formula & system & theory & remark & transition level above valence band of 4H-SiC (+1/0) [eV] & transition level below conduction band of 4H-SiC (+1/0) [eV] & transition level above valence band of amorphous SiO2 (+1/0) [eV] & transition level below conduction band of amorphous SiO2 (+1/0) [eV] \\
\hline
C dangling bond with three Si back bonds near the interface of SiO2 on 4H-SiC{0001} polar faces & distance from interface 2 1.0 Å, within 4H-SiC, (000-1) C-face in contact with SiO2 & HSE06 hybrid DFT & one site in one model; one charge is only metastable; this method failed its lab check & -0.19 & 3.33 & 2.17 & 5.30 \\